Calculated properties

crystal & case & theory & remark & result \\
\hline
Si(100)-(2×1), with one F on each dimer atom & one impact of a neutral 25 eV F atom, incident along the normal, on a line that passes 1.31 Å from Si 2.5 Å below the top and 0.63 Å from Si 3.9 Å below the top, slab at 0 K, depths below the host's highest atom, negative above it & r2SCAN molecular dynamics & one trajectory, not a mean & potential energy change at 0.6 fs -0.24 eV; potential energy change at 4.5 fs -0.25 eV; potential energy change at 8.4 fs -0.24 eV; potential energy change at 12.4 fs -0.36 eV; potential energy change at 16.3 fs -0.90 eV; potential energy change at 20.1 fs -1.93 eV \\
rearranged form of amorphous Al2O3 with F & one impact of a neutral 50 eV Ar atom, incident along the normal, on a line that passes 0.41 Å from Al 1.6 Å below the top and 1.94 Å from O 0.8 Å below the top, slab at 0 K, depths below the host's highest atom, negative above it & r2SCAN molecular dynamics & one trajectory, not a mean; a learned potential made the glass & potential energy change at 32.6 fs 21.21 eV; potential energy change at 50.4 fs 22.26 eV; potential energy change at 151 fs 24.02 eV; potential energy change at 210 fs 17.59 eV; potential energy change at 261.6 fs 15.98 eV; potential energy change at 314.4 fs 14.16 eV \\
Si0.5Ge0.5(100), with OH on each dimer's Si and H on its Ge, on alternate sides of the row & recoil ejection of Si(OH) from the surface, kick along the outward normal to the group Si(OH) as a whole, which has 2 Si-Si and 1 Si-Ge bonds to the surface and whose Si lies 2.18 Å below the highest atom, 1.22 nm² cell at 0 K, one trajectory after a recoil of 8.413 eV & r2SCAN molecular dynamics & - & potential energy change at 8.79 fs 0.97 eV; potential energy change at 19.29 fs 3.00 eV; potential energy change at 29.79 fs 4.58 eV; potential energy change at 44.79 fs 5.38 eV; potential energy change at 61.29 fs 5.59 eV; potential energy change at 80.79 fs 5.91 eV \\
HfO$_2$($\bar{1}$11) (monoclinic), bare then modified, O ⟶ 2 F at 3.1 nm⁻² & recoil ejection of HfF from the surface, kick along the outward normal to the group HfF as a whole with ligands that it shared with its neighbours, which has 4 Hf-O, 2 Hf-F and 1 F-Hf bonds to the surface and whose Hf lies 1.78 Å below the highest atom, 1.31 nm² cell at 0 K, one trajectory after a recoil of 16.55 eV & r2SCAN molecular dynamics & may be off, as the trajectory didn't conserve energy well & potential energy change at 14.38 fs 2.07 eV; potential energy change at 26.82 fs 4.28 eV; potential energy change at 43.66 fs 6.87 eV; potential energy change at 63.08 fs 8.50 eV; potential energy change at 88.12 fs 8.98 eV; potential energy change at 116.91 fs 9.92 eV \\